Calculated properties

Compound & Symmetry & System & Method & Remark & Result \\
\hline
(101) surface of α-cristobalite SiO$_2$ with a single-silanol density of 4.9 nm⁻² & - & C atom (in C6H8Ir; bonded to 2 H and 2 C; one of 2 alike) of the adsorbed product of the step O-H* + Ir(MeCp)(chd) → O-Ir(chd)* + MeCpH (chd = 1,3-cyclohexadiene), adsorbed at a surface density of 0.61 × 10¹⁴ per cm² & r2SCAN ΔSCF on r2SCAN+rVV10 geometries & not checked against measurements; the product may have lower forms & core-level C 1s binding-energy shift (relative to C bonded to 2 H and 2 C in gaseous Ir(MeCp)(chd)) 0.51 eV; initial-state part of the C 1s shift (relative to C bonded to 2 H and 2 C in gaseous Ir(MeCp)(chd)) 0.99 eV; final-state (screening) part of the C 1s shift (relative to C bonded to 2 H and 2 C in gaseous Ir(MeCp)(chd)) -0.48 eV \\
Al$_3$O$_3$N (amorphous) & - & reaction Al-N + H2 → Al-H + H-N of one molecule with one Al-N bond, for a representative 1.97 Å bond between the Al under attack (bound to 3 O, 2 N) and the leaving-group N (bound to 4 Al, at 88°, 98° and 124° to the bond) & PBE0-D3(BJ) on r2SCAN+rVV10 geometries & a learned potential made the glass & computed E$_g$(Γ) before the molecule arrives 5.61 eV; computed supercell band gap at Γ with the unreacted molecule nearby 5.62 eV; computed E$_{LUMO}$ − E$_{HOMO}$ at Γ for the TS cell 4.78 eV; computed zone-center band gap of the reacted supercell 5.43 eV \\
bare Ta(110) surface & - & C atom (in C2H5Zn; bonded to 3 H and C) of reacted ZnEt2 (split into C2H5Zn (on Ta) and C2H5 (on Ta)), adsorbed at a surface density of 0.81 × 10¹⁴ per cm² & r2SCAN+rVV10 & other products may be lower & smallest bond length d(C–H) 1.09 Å; distance from C to its farthest bonded H neighbor 1.10 Å; C–C bond length 1.53 Å; z − z(top heavy atom of the adsorbate-free surface) 4.6 Å \\
vapor-phase conversion of Ru(CH$_2$CHCH$_2$)$_2$ into RuH(CH$_2$CHCH$_2$)$_2$(OH) via H$_2$O oxidative addition & - & - & ωB97X-D3(BJ) & - & q(Ru) (Hirshfeld, reactant 1) 0.36 e; separation between the O and H atoms of the second reactant's reacting bond 0.96 Å; MBO(O–H) for the reacting bond in the second reactant 1.00; O Hirshfeld charge (reactant 2) -0.33 e \\
gaseous RhH(O)(CO)3 & - & - & PW6B95-D3(BJ)//ωB97X-D3(BJ) & a species has a lower, rearranged form & spin-splitting energy E(S = 1) − E(S = 0) 44.9 kJ/mol \\
hydroxylated monoclinic HfO2(-111), with 2.3 terminal OH and 2.3 bridging OH per nm² & - & gain peak (mostly the O-H stretch of OH bonded to Mo) in the infrared difference spectrum (after less before, reacting groups only, field normal to the surface, 20 cm-1 line width) of the step O-MoO2Cl* + H2O → O-MoO2(OH)* + HCl (earlier: MoO2Cl2 binds at O-H and loses Cl as HCl), 1.3 nm² cell & r2SCAN+rVV10 & such values missed their lab check in r2SCAN+rVV10; the product may have lower forms & vibrational frequency in the harmonic approximation 3806 cm-1 \\
rutile-structured TiO$_2$ with Ti-site C substitution (1 in 16 f.u.) & - & symmetry Cm, all stress components zero & r2SCAN+rVV10 & not checked against measurements & ECoN(C) 3; largest deviation of C from its ideal lattice site 1.12 Å; largest deviation of O from its ideal lattice site 0.41 Å \\
hydroxyl-covered anatase TiO$_2$(001) with a terminal OH density of 4.7 × 10¹⁴ cm⁻² & - & C atom (in C12H30N3Ti; bonded to 2 H, N and C; one of 6 alike) of the adsorbed product of the step O-H* + Ti(NEt2)4 → O-Ti(NEt2)3* + HNEt2, adsorbed at a surface density of 0.78 × 10¹⁴ per cm² & r2SCAN ΔSCF on r2SCAN+rVV10 geometries & not checked against measurements; the real surface's full reconstruction is left out; the product may have lower forms & core-level C 1s binding-energy shift (relative to C bonded to 2 H, N and C in gaseous Ti(NEt2)4) -0.03 eV; initial-state part of the C 1s shift (relative to C bonded to 2 H, N and C in gaseous Ti(NEt2)4) 0.69 eV; final-state (screening) part of the C 1s shift (relative to C bonded to 2 H, N and C in gaseous Ti(NEt2)4) -0.72 eV \\
diffusion of the pair of substitutional Mo and a vacancy on Al sites along the Σ3 (112)[1-10] symmetric tilt grain boundary in L12 Al3Sc & - & - & r²SCAN & not checked against measurements & defect segregation energy with respect to bulk Al$_3$Sc (negative = bound) -1.43 eV \\
HfF$_3$-NHHf(OH)$_3$ + H$_3$O⁺ acid hydrolysis reaction (aq, Hf–N cleavage, cluster model of oxidized Hf nitride surface) & - & hydrolytic pathway, 1 M etchant, 3 added explicit waters & ωB97M-V/SMD//B3LYP-D4 & this method missed its lab check; includes the metal's uptake of water; the metal may hold too few waters; forms with a further bridge, which can be much lower, were left out & ΔG$_{RC}$ relative to isolated reactants (T = 25 °C) -217.7 kJ/mol; free energy change from the separate reactants to the Hf-N bond-breaking transition state at 25 °C -143.4 kJ/mol; ΔG of the product complex vs. separated reactants (25 °C) -253.6 kJ/mol \\
w-aluminum nitride & - & Na dopant on an Al site, charge +1, spin 3/2, about C3v symmetry, nucleus: Na with 4 N at 2.19 to 2.22 Å, part of the defect, 2.19 Å from the atom with the most spin & r2SCAN on HSE06 geometries & the isotropic part lacks core polarization & isotropic ²³Na HFCC -17.5 MHz; axial component (A∥ − A$_{iso}$)/2 of the sodium-23 hyperfine tensor -2.35 MHz \\
Ir(CH$_2$CHCH$_2$)$_3$(ads) → Ir(CH$_2$CHCH$_2$)$_2$(CH$_2$CCH$_2$)(ads) + H(ads) on Ir(211) at a CO precoverage of 7.7 nm⁻² & - & slab cell with a surface area of 1.82 nm² & RPBE//rev-vdW-DF2 & the reactant is unbound in this method, so this means little & reaction barrier measured from the adsorbed reactant 1.23 eV \\
short-circuited CoSi$_2$(001)/Hf$_{0.5}$Zr$_{0.5}$O$_2$(001)/CoSi$_2$(001) capacitor with a ferroelectric Pca2_1 film and Si-terminated electrodes & - & 8 cation planes thick, ordered alloy, fluorite-type CoSi2 strained to fit the film, abrupt single-domain model, polarization counted from cubic fluorite, with 1/2 O added for each outermost cation at its top interface, at the top electrode & LDA on r2SCAN+rVV10 geometries & the same calculation in r2SCAN+rVV10 missed its lab check; the electrode is strained by up to 5.1%; includes any change in the interface's bonding & switching-induced shift of the electron injection barrier (P away from minus toward the electrode) 1.30 eV \\
gaseous Cr(CO)4(NMe3) & - & name: tetracarbonyl(trimethylamine)chromium & binary-encounter-Bethe (BEB) theory on G0W0 levels//ωB97X-D3(BJ) & not checked against measurements & total electron impact ionisation cross-section at 50 eV 25.5 Å²; total electron impact ionisation cross-section at 70 eV 27.9 Å²; total electron impact ionisation cross-section at 100 eV 28.1 Å²; total electron impact ionisation cross-section at 200 eV 23.6 Å²; total electron impact ionisation cross-section at 500 eV 14.5 Å²; total electron impact ionisation cross-section at 1000 eV 8.95 Å² \\
Si–N bond hydrolysis of the Si₃N₄ cluster model SiF$_3$–N(SiH$_3$)$_2$ in water, assisted by CH₃COOH & - & 3 additional explicit water molecules, 1 M etchant, associative mechanism & LC-ωPBE-D3(BJ)/SMD//B3LYP-D4 & this method missed its lab check; ωB97M-V's Si-N barriers are far below those from measured etch rates & Gibbs energy of activation at 25 °C taken as the largest increase from the reactants or any preceding minimum 39.0 kJ/mol; common logarithm of the transition-state theory (TST) rate per bond per second in 1 molar etchant at 25 °C 6.0 \\
monoclinic (P21/c) Hf0.5Zr0.5O2 with Zn on 3.12% of the cation sites and compensating vacancies on 1.56% of the O sites & - & clamped to the polar phase's (111) plane at 0% biaxial strain, in its own lowest orientation, one quasi-random Zr16Hf15ZnO63 cell & r2SCAN+rVV10 & not checked against measurements; the monoclinic phase is strongly distorted & computed band gap (counting any defect levels) 4.25 eV \\
a-In$_2$O$_3$ & - & O atom (bonded to 4 In at 2.15 to 2.34 Å), non-defective cell, melt-quench realization 6 & r²SCAN & such values missed their lab check; a learned potential made the glass & nuclear quadrupole coupling constant C_Q of ¹⁷O 3.51 MHz; η (EFG) 0.30 \\
Ga/Gd co-substituted wurtzite AlN with cation-site fractions of 12.5% Ga and 12.5% Gd & - & stress-free, one Al$_{36}$Ga$_6$Gd$_6$N$_{48}$ SQS, homogeneous ferroelectric reversal along the path through the layered-hexagonal nonpolar reference & PBEsol & not checked against measurements & polarization switching barrier 224.2 meV per formula unit; energy of the switched state relative to the initial state, with the dopant sites unchanged -1.2 meV per formula unit \\
aqueous-phase Si–C scission by OH⁻ in the SiF$_3$-CH$_2$Si(OH)$_3$ cluster model of SiC or SiCO & - & 3 additional explicit water molecules, 1 M etchant, associative mechanism & PBE0-D3(BJ)/SMD//B3LYP-D4 & this method missed its lab check; the change with temperature is unreliable & common logarithm of the transition-state theory (TST) rate per bond per second in 1 molar etchant at 80 °C -7.5 \\
bare tetragonal SrTiO3(001), SrO-ended & - & ordered monolayer of the thiol C18H38S (R-SH → RS* + H*, R = octadecyl, H* on a surface anion) & r2SCAN+rVV10 on rev-vdW-DF2 geometries & this kind of calculation missed its lab check; at one density or more, protons moved, so the layer isn't quite the equation's product & surface density that minimises the energy per molecule, of the two values 3.3 and 4.95 3.30 molecules/nm² \\
alpha-Al2O3 & R-3c & C on O's site next to N on O's site, charge +1, C1 symmetry, local vibrational mode: the only one, mainly a stretch of N-C & RPBE at r2SCAN's lattice & its lab check passed, but had no case like this; the ground state's spin is unsure & vibrational frequency in the harmonic approximation 1205 cm-1 \\
Mn(SiH3)(CO)5⁺ → Mn(CO)5⁺ + SiH3 (gas phase) & - & - & ωB97M-V//ωB97X-D3(BJ) & not checked against measurements; far from the other functionals; the double hybrid and the other functionals disagree & ΔE$_{diss}$(0 K) 1.43 eV \\
borophosphosilicate glass with a 3:2:14 molar ratio of boron to phosphorus to silicon (model composition Si$_{28}$B$_6$P$_4$O$_{75}$) & - & reaction B-O + H2S → B-SH + H-O of one molecule with one B-O bond, one 1.37 Å B–O bond chosen for a low transition state, attacked B bonded to 3 O, leaving O bonded to 1 B and 1 Si at 118° to the bond, at the transition state & r2SCAN+rVV10 & the glass is a bond-switching model; the attacked bond doesn't fully break; a higher saddle may lie on the way & QTAIM charge of the attacked B center 2.26 e; Bader charge on the leaving O atom -1.51 e; Bader charge of the sulfur from the molecule -0.42 e; net atomic charge of the transferred H from Bader analysis 0.51 e \\
amorphous In-Ga-Zn oxide (In:Ga:Zn = 2:1:2) & - & Zn atom (bonded to 4 O; 3.73 Å from the defect) at an O vacancy holding two H (charge +2; as one H on metal and a hydroxyl; the missing O was bonded to 3 In and 1 Zn; nearest metals Zn at 1.9 Å, In at 2.1 Å, In at 2.2 Å, Ga at 3.7 Å and In at 3.8 Å) & LAK on r2SCAN geometries & such values missed their lab check; a learned potential made the glass & ⁶⁷Zn NQCC (C_Q) 16.1 MHz \\